Calculated properties

r2SCAN+rVV10 run on atomic Cl adsorbed on bare cubic TaN(100), distorted, surface concentration 0.65E14 cm-2 (remark: the thin slab distorts; the surface is metastable, as it has a lower form) finished: shortest bond from adsorbate Cl to surface Ta = 2.40 Å